DFT results

SrAu6Ga2 (C2/m, No. 12), neutral Au on the Sr site, 36 atoms/cell / r2SCAN / density of states within about 0.4 eV of the Fermi energy: 0.324 states/eV per atom